Formula	Symmetry	System	Method	Remark	Result
TiSi2	Fddd	dissolved Au, rich limits set by the pure elements or spontaneous vacancies, ignoring other compounds	r2SCAN	this method missed its lab check	Q (V_Si mechanism, equilibrium, Ti-rich, from the most stable site) 2.04 eV; equilibrium activation energy for diffusion by the Si vacancy mechanism, relative to its most stable site (Si-rich limit) 2.95 eV
tantalum disilicide	P6222, no. 180	Ge dissolved, element-rich limits at μi = μi(pure element) or where a vacancy formation energy reaches zero, other compounds neglected	PBEsol on r2SCAN geometries	the same calculation in r2SCAN missed its lab check	Q (V_Si mechanism, equilibrium, Ta-rich, from the most stable site) 2.13 eV; equilibrium activation energy for diffusion by the Si vacancy mechanism, relative to its most stable site (Si-rich limit) 3.01 eV